Simulation summary

Q: What does DFT (r2SCAN) give for a regular Si-O bond near the interface of nitrided SiO2 on the Si(001) surface (0.9 Å into the amorphous SiO2 from interface 1, total charge 0, reaction: among the atoms of Si-O + H2O, a step that breaks O-H and forms Si-O and O-H) (remark: one path at one site in one model; a more direct path may be much lower; a higher saddle may be missing; the reactants have a lower arrangement; not checked against measurements)?
A: The forward barrier is 2.01 eV.

Task: estimate the optB88-vdW//rev-vdW-DF2 result for the reaction chd* → cyclo[CH2CHCHCHCHCH]* + H* on Ru(0001) precovered with 1.3 dmbd per nm² (1.59 nm² cell, chd: 1,3-cyclohexadiene, dmbd: 2,3-dimethylbutadiene) (remark: the same calculation in rev-vdW-DF2 missed its lab check on clean surfaces' barriers; the clean surface's cell may differ in width).
Answer: energy of the transition state less that on the clean surface, both relative to the gas 0.28 eV

Task: estimate the DFT (r2SCAN) result for the Cl interstitial (Cl_i) in Ni2Al3 (space group P-3m1, trigonal) (stablest site, Cl surrounded by 4 Al atoms, host Ni shifted off lattice sites).
Answer: Bader charge of Cl -1.16 e and Bader volume of Cl 20.2 Å³

Q: What does DFT (r2SCAN) give for La on Ta's site in amorphous TaC (mean over sites) (remark: not checked against measurements; a learned potential made the glass; only 1 site gave a value; sites were chosen for an easy hop of the host's atom)?
A: The barrier to hop into a neighbouring Ta vacancy is 0.64 eV and the activation energy of the vacancy hop relative to Ta's own (barrier difference less binding) is -2.56 eV.

Task: estimate the HSE06 on r²SCAN geometries result for an O atom (bonded to 1 In and 2 Ga; 3.86 Å from the defect) at interstitial H (charge -1; as H on metal; nearest metals In at 1.8 Å, In at 1.8 Å, Ga at 3.0 Å, Ga at 3.1 Å and In at 3.3 Å) in indium gallium oxide (amorphous, 2 In per 1 Ga) (remark: such values missed their lab check; a learned potential made the glass; usually not the lowest form at this charge).
Answer: quadrupole coupling C_Q of ¹⁷O 3.19 MHz

Q: What does PBEsol on HSE06 geometries give for the Be–Be complex (Be_B–Be_B) in h-BN (space group P6_3/mmc, hexagonal) (at the measured lattice, charge +1, spin 3/2, about C1 symmetry, nucleus: N with 2 B at 1.46 Å and 1 Be at 1.67 Å, 2.55 Å from the atom with the most spin)?
A: The isotropic ¹⁴N hyperfine coupling a is 6.27 MHz, the axial ¹⁴N hyperfine coupling b (A∥ = a + 2b) is 6.51 MHz, the quadrupole coupling eQVzz/h of ¹⁴N is 2.57 MHz and the net spin on the atom (in its Voronoi cell) is 0.410 electrons.

Q: What does r²SCAN on r²SCAN+rVV10 geometries give for a Sn atom (in Cl2Sn; bonded to 2 Cl, and to 2 O of the surface) of the adsorbed product of the step O-H* + O-SnCl3* → (O)2SnCl2* + HCl (earlier: SnCl4 binds at O-H and loses Cl as HCl) on a-SiO2 with OH coverage of 4.1 nm⁻² (at a coverage of 0.69/nm²) (remark: one small patch, and a learned potential made the glass; the surface is metastable, as it has a lower form; the product may have lower forms)?
A: The Bader charge of Sn (ground state) is 2.27 e, the Bader charge of Sn (with the core hole, counting its charge) is 2.52 e and the adsorbate's gain of Bader electrons with the core hole (which overstates the charge transfer) is 0.32.

Q: What does r²SCAN+rVV10//rev-vdW-DF2 give for NH3* → NH2* + H* on Mo(110), 1.1 C6H5CH3 per nm² precoverage (in-plane cell area 1.75 nm²) (remark: the same calculation in rev-vdW-DF2 missed its lab check on clean surfaces' barriers)?
A: The activation barrier from the adsorbed reactant is 0.68 eV and the reverse activation barrier from the separately adsorbed products is 1.70 eV.